the first intermediate in the aqueous cleavage of the Si-N bond of Si(OSi(OH)3)(OH)2-NHSiH3 (a cluster model of nitride with silica on it) by acid hydrolysis with H3O⁺, 3 further explicit waters, etchant at 1 mol/L, associative path; at this point: adduct | B3LYP-D4/C-PCM | Si–N(leaving group) distance 1.947 Å